First-principles data

r²SCAN+rVV10 run on N-substituted 2H-WSe2 (P63/mmc, 2.08% of Se replaced, N_N = 6.7×10²⁰ cm⁻³), layered bulk, ordered array of neutral dopants, undoped r2SCAN+rVV10 cell (remark: not checked against measurements) finished: mean linear lattice strain if the cell were freed = -0.192 %, lattice strain along c if the cell were freed = -0.193 %, lattice strain perpendicular to c if the cell were freed = -0.191 %, linear lattice strain per dopant density = -2.85 Å³, theoretical change in the band gap from the dopants' lattice strain alone = -0.007 eV
r²SCAN molecular dynamics run on Si0.5Ge0.5(100)(2×1) with one H at each end of every dimer, after taking up 3.3 × 10¹⁴ HCl/cm², recoil ejection of GeH2 from the surface, 5.147 eV of recoil energy imparted along the outward normal to the entire GeH2 moiety, attached via 2 Ge–Ge bonds with its Ge lying 3.37 Å beneath the topmost atom, 1.22 nm² simulation cell, 0 K, single run finished: force pulling the GeH2 back (at 249.87 fs) = 0.04 eV/Å, force pulling the GeH2 back (at 304.87 fs) = -0.05 eV/Å, force pulling the GeH2 back (at 355.47 fs) = -0.03 eV/Å, force pulling the GeH2 back (at 406.07 fs) = 0.00 eV/Å